Crystal & Space group & Functional & Median optical excitation energy [eV] \\
\hline
cubic AlIrHfBa & F$\bar{4}$3m, No. 216 & SCAN & 1.795 \\
tetragonal NaO & P4$_{2}$/mnm, No. 136 & mTASK & 13.24 \\